Computed values

Crystal & Space group & Case & Functional & Remark & Result & measured \\
\hline
Fe2Ni3 & - & (100) film, about 7 Å thick ({211} on the underlying cubic axes) & PBEsol & - & lattice parameter a 2.472 Å; unit-cell parameter b 6.070 Å; avg. NN distance r$_{NN}$ 2.395 Å; geometric thickness (center to center of the outermost atoms) 6.162 Å & - \\
Cd2SSe & P3m1 & - & PBE & - & formation energy per atom -0.62 eV atom⁻¹ & - \\
ordered InP$_{0.5}$As$_{0.5}$ (11$\bar{2}$0) surface & R3m & 4.3 Å film & HSE06 & - & electron affinity (EA) 3.32 eV & - \\
B1 lithium chloride (110) surface & - & 14.3 Å film & HSE06@PBE & - & calculated lowest direct band-gap energy E$_{dir}$ 6.396 eV & bulk LiCl (Fm-3m): band gap = 9.5 eV (approximate, exciton absorption not clearly separated, optical absorption) \\
ordered Sc$_{0.8}$In$_{0.2}$N (100) surface & C2/m & 9.2 Å film & PBEsol & - & workfunction 3.52 eV & - \\
Ge1 Zn3 (100) surface & I4/mmm & 8.1 Å film & PBEsol & - & workfunction 4.25 eV & - \\
tantala (Ta$_2$O$_5$) & Pbam & - & HSE06@PBE & - & calculated largest gap near E$_F$ 4.870 eV; calculated E$_{gap}$ (HOMO-LUMO) 4.870 eV & Ta2O5 (phase not stated): band gap = 4.0 eV (approximate) \\
Hf1 O6 Sr2 Zr1 & Pmna & neutral Zr antisite on the Hf site (Zr$_{\mathrm{Hf}}$), 40-atom cell & PBE & - & calculated largest gap near E$_F$ 3.728 eV; calculated E$_{gap}$ (HOMO-LUMO) 3.728 eV & - \\
Ag2 Ga1 Li1 & Fm$\bar{3}$m & - & PBEsol & - & D(E) averaged from about 0.4 eV below to about 0.4 eV above E$_F$ 0.268 states/eV per atom & - \\
TiWRu2 & P4/mmm & (110) surface, 10.4 Å film & PET-OMat-S (machine-learned potential) & - & surface energy γ 2.37 J/m2 & - \\
cubic lithium sulphide (110) surface & - & 4.0 Å film & r2SCAN & - & electron affinity (EA) 1.49 eV & - \\
Janus SnSSe & P3m1 & nanosheet, 3 layers & r2SCAN & doubtful & IP 5.99 eV & - \\
HfZr2SSe5 & Cm & - & PET-OMAD-S+D3(BJ) (machine-learned potential) & - & atomic volume 22.2 A^3/atom & - \\
Mo1 O12 Re3 & P4/mmm & neutral native Re interstitial (Re$_{\mathrm{i}}$), 32-atom cell & AM05 & doubtful & D(E) averaged from about 0.4 eV below to about 0.4 eV above E$_F$ 0.240 states/eV per atom & - \\
TiSiN2O & Cc & Cl substituting for O, 25% Cl & r2SCAN & - & calculated largest gap near E$_F$ 2.332 eV; calculated E$_{gap}$ (HOMO-LUMO) 0.498 eV & - \\
BeZnO2 & I-42d & (110) surface, 9.1 Å film & PBEsol & - & electron affinity (EA) 3.82 eV & - \\